At the HSE06 level, the cadmium magnesium zinc telluride Cd$_2$Mg$_3$ZnTe$_6$ [P1] (remark: doubtful: it includes the strain energy of another functional's geometry) shows an energy of mixing from CdZn2Te3 and CdMg2Te3 in the Imm2 structure of 3.853 meV/atom.